r2SCAN gives Si replacing Ru at the Σ9 (221) symmetric tilt boundary about [1-10] in CsCl-type RuAl (substituting for Ru 1.3 Å from the boundary plane, one solute atom per 0.80 nm²) (remark: not checked against measurements) an E_seg relative to a substitutional site in bulk RuAl (negative if bound) of -1.36 eV.
G0W0@ωB97X-D3(BJ)//ωB97X-D3(BJ) gives gaseous Sn(allyl)2 (name: bis(allyl)tin) (remark: not checked against measurements) a negative of the energy of occupied level 2 relative to vacuum, counted from the highest, degenerate levels grouped of 8.6 eV, a negative of the energy of occupied level 3 relative to vacuum, counted from the highest, degenerate levels grouped of 9.7 eV, a negative of the energy of occupied level 4 relative to vacuum, counted from the highest, degenerate levels grouped of 11.0 eV, a negative of the energy of occupied level 5 relative to vacuum, counted from the highest, degenerate levels grouped of 12.3 eV, a negative of the energy of occupied level 6 relative to vacuum, counted from the highest, degenerate levels grouped of 13.1 eV and a negative of the energy of occupied level 7 relative to vacuum, counted from the highest, degenerate levels grouped of 13.5 eV.
HSE06 predicts that a pair made of a Zr-for-Ga substitution and a Be-for-Ga substitution in β-gallium(III) oxide (in its lowest form at each charge) (remark: not checked against measurements) has a relaxation volume at charge +1, Fermi level at the top of the valence band of 1.7 Å3 and a defect relaxation volume in charge state +1 at EF = E_CBM of 9.2 Å3.
HSE06 on r2SCAN geometries gives an O atom (bonded to 3 In and 1 Ga at 2.05 to 2.24 Å) in amorphous indium gallium oxide with an atomic In:Ga ratio of 3:1 (defect-free, quenched sample 5) (remark: such values missed their lab check; a learned potential made the glass) a ¹⁷O QCC (C_Q) of 1.53 MHz.
r2SCAN with HSE06 band edges predicts that a Ti interstitial defect in ordered ZnSe0.25S0.75 (P-43m) (an ordered alloy) (remark: a lower state may be missing; a further charge may be stable) has a most positive stable charge state of 4 e and a lower end of the stable charge-state range of 0.00 e.
DD-r2SCAN predicts that Ca on Hf's site next to a vacancy of O in monoclinic HfO2 (P21/c) (on the O site with 3 Hf neighbours at a mean 2.08 Å, net spin 0 μB at charge +2 and 1 μB at charge +1, in a metastable form at charge +2) (remark: may be a broken-symmetry spin state; one charge is never the lowest (negative U); the host also self-traps holes; such values missed their lab check) has a vertical valence-band-to-defect transition energy, initial charge +2 of 2.12 eV.
ωB97M-V//ωB97X-D3(BJ) predicts that ZrF4 + SiH2Cl2 → ZrHF3 + SiHCl2F (gas-phase ligand exchange) (remark: not checked against measurements) has a ΔrH(298 K) of 72.7 kJ/mol, a Gibbs free energy of the products relative to the reactants at 100 °C and 1 bar of 67.1 kJ/mol, a Gibbs free energy of the products relative to the reactants at 200 °C and 1 bar of 65.5 kJ/mol, a Gibbs free energy of the products relative to the reactants at 300 °C and 1 bar of 63.9 kJ/mol and a Gibbs free energy of the products relative to the reactants at 400 °C and 1 bar of 62.3 kJ/mol.
PBEsol ΔSCF on r2SCAN+rVV10 geometries predicts that an O atom (bonded to H and C, and to Ti of the surface; donating an H bond to F) of intact adsorbed MeOH on fluorinated anatase TiO2(101), with 5.2 terminal F and 5.2 bridging F per nm² (coverage 0.86 per nm²) (remark: not checked against measurements) has an O 1s BE shift from O bonded to H and C in methanol vapor of 0.63 eV.
ωB97M-V/SMD//B3LYP-D4 gives Ga-N bond breaking by HF2⁻(aq) in GaN modeled as a GaCl2(H2O)-NHGa(OH)2(H2O) cluster (3 further explicit waters, etchant at 1 mol/L, a path on which the metal first binds the new group) (remark: this method missed its lab check; includes the metal's uptake of water; the metal may hold too few waters; forms with a further bridge, which can be much lower, were left out) an electronic energy change from the isolated reactants to the product complex of -115.7 kJ/mol.
r2SCAN ΔSCF on r2SCAN+rVV10 geometries predicts that a surface Ge atom (bonded to 3 Ge, and to Hf of the adsorbate; 0.3 Å above the adsorbate-free surface's top heavy atom) beside the adsorbed product of the step Ge-H* + Hf(NMe2)4 → Ge-Hf(NMe2)3* + HNMe2 on H/Ge(111) (1 ML, one H on each top Ge) (coverage 0.80 per nm²) (remark: its lab check passed, but had no case like this; a 3p hole stands in for the 3d one; the product may have lower forms) has a Ge 3d5/2 core-level binding energy (CLBE, from the surface's pre-adsorption vacuum level, aligned to one measured peak) of 33.42 eV, a ΔBE(Ge 3d5/2) vs. the substrate peak of -0.34 eV, a Ge 3d5/2 XPS shift due to initial-state effects, measured from the substrate's own peak of -0.38 eV and a final-state relaxation term in BE(Ge 3d5/2) − BE(substrate Ge 3d5/2) of 0.04 eV.
r2SCAN+rVV10 predicts that a single Au adatom on Ru(0001) under 3% of biaxial compression has a nearest Ru neighbor distance at the minimum-energy binding site of 2.67 angstrom, a perpendicular height over the clean surface's highest atom, in the most favorable site of 2.20 angstrom, a QTAIM (Bader) charge at the minimum-energy site of -0.24 e, an absolute Hirshfeld spin moment of the adatom at its most stable site of 0.00 Bohr magnetons and an E_hcp − E_fcc of -0.004 eV.
RPBE//rev-vdW-DF2 predicts that iodine transfer from adsorbed SiH3I to the Si-terminated HfSi(210) surface (b < c < a setting) to form adsorbed SiH3 (remark: it probably has a faster way to split; no saddle was found on the path) has an Ea along the proposed path (from the adsorbed reactant) of 0.00 eV and a maximum energy along the proposed reaction path, relative to the gas-phase reactant of -0.97 eV.
r2SCAN+rVV10 on rescaled rev-vdW-DF2 geometries predicts that Zn substituting for one Ti atom in the outermost layer of the Si/Ti-terminated C54-TiSi2(131) surface (axes a < b < c) (remark: the same calculation in rev-vdW-DF2 missed its lab check on pure metals) has a substitutional formation energy E_form (Zn supplied by solid zinc, Ti removed to solid titanium) of 1.15 eV and a seg. energy (ref. like site at depth 4.6 Å, negative favors this site) of -2.16 eV.
r2SCAN+rVV10 gives one CO2 molecule in Si30B8O72 model of borosilicate glass with four B for every 15 Si (at one cell's lowest site, centred 2.67 Å from the nearest atom of the undisturbed glass, closest contact O to B 2.75 Å, at rest) (remark: the glass is a bond-switching model; a lower site may be missing) a highest harmonic frequency of the guest (host atoms fixed) of 2410 1/cm, a 2nd highest harmonic normal-mode frequency of the gas species with the glass network fixed of 1350 1/cm, a 3rd highest harmonic frequency of the guest (host atoms fixed) of 640 1/cm, a 4th highest harmonic frequency of the guest (host atoms fixed) of 630 1/cm, a 5th highest harmonic frequency of the guest (host atoms fixed) of 150 1/cm and a 6th highest harmonic frequency of the guest (host atoms fixed) of 120 1/cm.
RPBE//r2SCAN+rVV10 predicts that the etch step (*Si)2SiBr2 + HBr(g) → (*Si)SiBr3 + *SiH (HBr breaking the Si-Si back bond; once the site has reacted with 1 HBr) on hydrogen-terminated silicon (111) with one Si-H bond per top-layer atom (1.15 nm² cell) (remark: r2SCAN+rVV10 missed its lab check on barriers; other bonds change too) has a ΔE‡ relative to the adsorbed reactants of 2.15 eV, a transition state energy ETS referenced to the free reactants of 2.19 eV, a reverse activation energy of 0.62 eV and an Ea,overall (largest value of later-state energy minus earlier-state energy) of 2.19 eV.
r2SCAN predicts that F on O's site in cubic Y2O3 (Ia-3) (net spin 1 μB at charge 0 and 0 μB at charge -1, in a metastable form at charge 0) (remark: it has rearranged away from the named sites; the host also self-traps holes; such energies were too low in their lab check) has a vertical PL energy, valence band hole captured by the defect at q = -1 of 3.18 eV.
RPBE//r2SCAN+rVV10 predicts that the reaction OH(surface) + HBr(g) → Br(surface) + H2O(g) on hydroxylated m-ZrO2 (001) surface, bridging OH density 7.5 nm⁻², following replacement of 1.9 OH nm⁻² by Br (1.07 nm² cell) (remark: not checked against measurements) has an average reaction energy from zero to this coverage of -0.09 eV and a ΔEr averaged over the coverage interval starting at 0.9 nm⁻² and ending at this coverage of -0.26 eV.
RPBE gives a single Al adatom at an W-substituted B-type step of Al(111), with every second edge atom replaced by W (remark: the same calculation in r2SCAN+rVV10 missed its lab check on barriers; the added element's arrangement is assumed) a terrace hopping barrier, upper terrace of 0.006 eV, a barrier to adatom hopping along the ascending step edge, on the lower terrace side of 0.900 eV, an E_hop for descent over the step (from the upper edge) of 0.075 eV and an EES (hopping), descent saddle relative to terrace saddle of -0.365 eV.
HSE06 on r2SCAN geometries predicts that an extra Ge atom in silicon-rich hydrogenated amorphous silicon nitride (SiN:H) with 13% H (charge 0, mean over cells) (remark: not checked against measurements; the glass is a bond-switching model) has a migration energy barrier to a distance of 10 Å, referenced to the lowest site of 3.43 eV.
r2SCAN gives a H interstitial defect in zinc telluride (F-43m) (charge -1, C2v symmetry, atom: the defect's H, with 2 Zn as neighbours) a largest wavenumber from the one-atom partial Hessian (rest of the lattice frozen) of 1372 1/cm, an Einstein wavenumber along the intermediate principal axis (all other atoms fixed) of 1117 1/cm and an Einstein wavenumber along the softest principal axis (all other atoms fixed) of 677 1/cm.
rev-vdW-DF2 gives Al(acac)Cl2* on Al-terminated Ni2Al3(10-11) (acac: acetylacetonate) a shortest aluminum-aluminum bond from adsorbate to surface of 2.84 angstrom, a nearest surface Al distance from adsorbate O of 1.87 angstrom, a nearest surface Al distance from adsorbate C of 2.16 angstrom, a nearest surface Al distance from adsorbate Cl of 2.29 angstrom, a longest C-C bond length in the adsorbate of 1.52 angstrom and a longest intra-adsorbate Al-O bond length of 1.94 angstrom.
r2SCAN+rVV10 predicts that the reaction Si-O + H2 → Si-H + H-O of one molecule with one Si-O bond in amorphous SiO2 of low density (mean over 3 typical bonds) (remark: this method missed its lab check on reaction energies; the glass is a bond-switching model; at some sites the attacked bond doesn't fully break) has a ΔEr with respect to the isolated gas molecule and the empty glass host (exothermic if < 0) of 1.69 eV.
r2SCAN predicts that a near-interface dangling-bond defect on a Si atom bonded to three O atoms, in SiO2 on (001) silicon (model 3) (3.6 Å into the amorphous SiO2 from interface 2, total charge 0, reaction: Si• + H2S → Si-SH + H) (remark: one path at one site in one model; not checked against measurements) has a relative energy of the initial state (zero: separated neutral dangling bond and H2S gas molecule) of -0.14 eV, an ETS − E(DB⁰) − E(H2S, gas) of 0.00 eV and a final-state energy relative to the isolated neutral dangling bond and gas-phase H2S of -0.07 eV.
RPBE predicts that a single Pd adatom at a close-packed step on the Ta(110) surface (remark: the same calculation in r2SCAN+rVV10 missed its lab check on barriers) has a terrace hopping barrier, upper terrace of 0.500 eV, a barrier to adatom hopping along the ascending step edge, on the lower terrace side of 0.447 eV, an E_hop for descent over the step (from the upper edge) of 0.975 eV, an EES (hopping), descent saddle relative to terrace saddle of 0.598 eV, a downhill exchange barrier at the step, from the upper edge of 1.157 eV and a Schwoebel barrier for exchange at the step edge (descent saddle less terrace saddle) of 0.780 eV.
PBE0-D3(BJ)//ωB97X-D3(BJ) gives the gas-phase protolysis Pt(MeCp)(CH3)2I + HI → Pt(MeCp)(CH3)I2 + CH4 (remark: the same calculation in ωB97M-V missed its lab check on activation energies) a singlet TS enthalpy at 298 K with respect to the isolated reactants (step 1 of 2) of 80.4 kJ/mol.
r2SCAN on r2SCAN+rVV10 geometries predicts that a surface Ni atom (bonded to H and 5 Si, and to Si of the adsorbate; 0.1 Å above the adsorbate-free surface's top heavy atom) beside intact adsorbed SiH2(NHtBu)2 on bare, unpassivated NiSi(010) (space group No. 62, Pnma setting, b shortest) (coverage 0.44 per nm²) (remark: the thin slab distorts; the surface is metastable, as it has a lower form) has a ground-state partial charge on Ni from Bader analysis of -0.29 e and a Bader charge of Ni with the core hole (hole charge included) of 0.06 e.
DD-r2SCAN + one-dimensional multiphonon theory with HSE06 coupling gives substitutional Zr in cubic diamond (carbon) (net spin 1 μB at charge +1 and 0 μB at charge 0) (remark: from an extrapolated curve; such values missed their lab check badly, and real capture can be far faster) a hole trapping cross-section at 300 K, direct multiphonon mechanism, trap charge 0 before capture of 1.1e-15 cm².
ωB97M-V//ωB97X-D3(BJ) predicts that NbH2Cl3 + SiH4 → NbH3Cl2 + SiH3Cl (gas-phase ligand exchange) has an Eckart tunneling correction factor for the highest transition state at 100 °C of 1, an Eckart tunneling correction factor for the highest transition state at 200 °C of 1, an Eckart tunneling correction factor for the highest transition state at 300 °C of 1 and an Eckart tunneling correction factor for the highest transition state at 400 °C of 1.
RPBE on rescaled rev-vdW-DF2 geometries gives substitutional Pd at the W site 1.2 Å below the Si-terminated (112) surface of tetragonal WSi2 (remark: the same calculation in rev-vdW-DF2 missed its lab check on pure metals) a substitutional formation energy E_form (Pd supplied by solid palladium, W removed to solid tungsten) of 0.40 eV and a seg. energy (ref. like site at depth 5.1 Å, negative favors this site) of -0.82 eV.
r2SCAN ΔSCF on r2SCAN+rVV10 geometries predicts that a surface Mg atom (bonded to 5 O, and to C of the adsorbate; level with the adsorbate-free surface's top heavy atom) beside intact adsorbed hexafluoroacetylacetone (enol) on clean (100) surface of MgO (coverage 0.71 per nm²) (remark: its lab check passed, but had no case like this; its calibration, in a metal, may not carry over; at best metastable, as a reacted form is lower; a bond of the surface opens) has a Mg 2p3/2 core-level binding energy (CLBE, from the surface's pre-adsorption vacuum level, aligned to one measured peak) of 53.68 eV.
r2SCAN+rVV10//rev-vdW-DF2 predicts that the reaction Ir(hfac)(CO)2* → Ir(CF3C(O)CC(CF3)O)(CO)2* + H* on Ir(111) precovered with 23.0 B per nm² (1.61 nm² cell, hfac: hexafluoroacetylacetonate) (remark: the same calculation in rev-vdW-DF2 missed its lab check on clean surfaces' barriers; the layer has a lower arrangement that the search missed; the surface itself rearranges; the layer rearranges into a higher form than its reference, and a lower one may exist; the search may have missed a lower arrangement of the layer) has an energy of the activated complex relative to the reactant in the gas phase of -2.02 eV and a transition-state destabilization relative to the clean surface, both energies referenced to the gas (positive = less stable) of 0.55 eV.
PBEsol ΔSCF on r2SCAN+rVV10 geometries predicts that a surface O atom (bonded to H and 2 Al; level with the adsorbate-free surface's top heavy atom) beside reacted HBr (split into Br (on Al) and H (on O)) on Al2O3 (amorphous, bare surface) (coverage 0.90 per nm²) (remark: its lab check passed, but had no case like this; one small patch, and a learned potential made the glass; other products may be lower) has an O 1s core-level binding energy (CLBE, from the surface's pre-adsorption vacuum level, aligned to one measured peak) of 538.94 eV and a ΔBE(O 1s) vs. the substrate peak of 2.05 eV.